{"compound": "K2AlF5", "space_group": "No. 123", "method": "r2SCAN+rVV10", "formation enthalpy [eV/atom]": -3.55}
{"compound": "TaRuIrSi", "space_group": "No. 12", "method": "r2SCAN", "atomic volume [Å³ per atom]": 14.5}
{"compound": "K2PbO2", "space_group": "No. 8", "method": "HSE06+D3", "atomic volume [Å³ per atom]": 21.0}
{"compound": "CrNi3B4", "space_group": "No. 25", "method": "r2SCAN", "magnetic moment [Bohr magnetons per atom]": 0.00}
{"compound": "NaCoF4", "space_group": "No. 14", "method": "r2SCAN+U", "maximum spin polarization of the current over all directions [%]": 0.0, "maximum altermagnetic splitting ΔE_max [eV]": 0.00, "avg. altermagnetic splitting ΔE_avg [eV]": 0.000, "energy by which the lowest altermagnetic ordering is favored over its best non-AM competitor [meV per magnetic atom]": -0.3}
{"compound": "CsB2F7", "space_group": "No. 32", "method": "PBE", "volumetric mass density [g/cc]": 2.61, "energy above the lowest-energy combination of other phases [meV per atom]": 0, "cohesive energy of the solid [eV/atom]": 5.08}
{"compound": "LuAlSe3", "space_group": "No. 62", "system": "gap: HSE06, wavelength: 589, thickness: 500", "method": "r2SCAN+rVV10 with independent particles and HSE06's gap, at 589 nm", "refractive index at 589 nm (for photon energies below the direct gap)": 2.53, "Δn at 589 nm (for hν < direct Eg)": 0.118}
{"compound": "KVWF6", "space_group": "Cm", "method": "r2SCAN+U", "formation enthalpy [eV/atom]": -2.81}
{"compound": "CoAsS", "space_group": "Pca21", "method": "r2SCAN", "shear modulus [GPa]": 120, "elastic modulus (E) [GPa]": 282}
{"compound": "Na2FeHfS4", "space_group": "No. 82", "method": "r2SCAN", "calculated band gap [eV]": 0.86}
{"compound": "Ba3InB9O18", "space_group": "No. 176", "method": "HSE06", "calculated band gap [eV]": 6.87}
{"compound": "LuOs2Be4", "space_group": "P42/mnm", "method": "r2SCAN", "atomic volume [Å³ per atom]": 12.5}